DFT results

bare Rh(111), ordered monolayer of the thiol C6H5F9S (R-SH → RS* + ½ H2, R = 1H,1H,2H,2H-perfluorohexyl), 3.22 molecules per nm², 2 per cell | BEEF-vdW on rev-vdW-DF2 geometries (remark: not checked against measurements) | reaction energy per molecule relative to the uncoated surface and gas-phase molecules (negative = favorable) -2.03 eV | bare-surface work function Φ_0 5.36 eV